crystal & system & method & remark & result \\
\hline
Cu(111) with adsorbed SbCl$_{3}$ and no other surface species or termination layer & coverage 1.14 per nm², intact & r2SCAN+rVV10 & at best metastable, as a reacted form is lower in r2SCAN+rVV10 & shortest adsorbate–surface Cl–Cu distance 2.53 Å; shortest adsorbate–surface Sb–Cu distance 2.54 Å; largest change in Sb-Cl bond length on adsorption 0.110 Å \\
AlMe2Cl on the (111) face of bare Cu$_{2}$O & coverage 0.81 per nm², intact & r2SCAN+rVV10 & the surface is metastable, as it has a lower form; at best metastable, as a reacted form is lower in r2SCAN+rVV10 & shortest adsorbate–surface Cl–Cu distance 2.20 Å; shortest adsorbate–surface C–Cu distance 2.07 Å; shortest adsorbate–surface H–Cu distance 1.80 Å; shortest adsorbate–surface Al–O distance 1.78 Å; largest change in Al-Cl bond length on adsorption 0.211 Å; largest change in Al-C bond length on adsorption 0.114 Å \\